Calculated properties

- Hf-substituted perovskite SrTiO3 (1 Hf on Ti sites per 4 formula units), (001) layer biaxially strained by -2%, P4 space group: r2SCAN+rVV10 (remark: not checked against measurements; for one orientation of the dopants) ⟨Sr–X⟩ bond length 2.709 Å, shortest bond distance involving strontium 2.544 Å, Sr-site ECoN 10.5, maximum displacement of strontium atoms from their ideal sites 0.12 Å, ⟨Hf–X⟩ bond length 2.049 Å, shortest bond distance involving hafnium 2.038 Å
- perovskite modification of SrTiO3, (001) film clamped to the lattice of BaSnO3, space group Ima2: r2SCAN+rVV10 (remark: not checked against measurements) ⟨Sr–X⟩ bond length 2.749 Å, shortest bond distance involving strontium 2.600 Å, Sr-site ECoN 10.2, maximum displacement of strontium atoms from their ideal sites 0.26 Å, ⟨Ti–X⟩ bond length 1.894 Å, shortest bond distance involving titanium 1.837 Å
- Hf-substituted perovskite SrTiO3 (7 Hf on Ti sites per 8 formula units), single stress-free SQS cell, P-1: r2SCAN+rVV10 (remark: not checked against measurements) ⟨Sr–X⟩ bond length 2.700 Å, shortest bond distance involving strontium 2.498 Å, Sr-site ECoN 8.6, maximum displacement of strontium atoms from their ideal sites 0.17 Å, ⟨Hf–X⟩ bond length 2.073 Å, shortest bond distance involving hafnium 2.058 Å
- Ba-substituted Ruddlesden-Popper Sr3Ti2O7 (1 Ba on Sr sites per 2 f.u.), stress-free, space group Cmmm: r2SCAN+rVV10 (remark: not checked against measurements) ⟨Sr–X⟩ bond length 2.681 Å, shortest bond distance involving strontium 2.467 Å, Sr-site ECoN 9.3, maximum displacement of strontium atoms from their ideal sites 0.02 Å, ⟨Ba–X⟩ bond length 2.792 Å, shortest bond distance involving barium 2.766 Å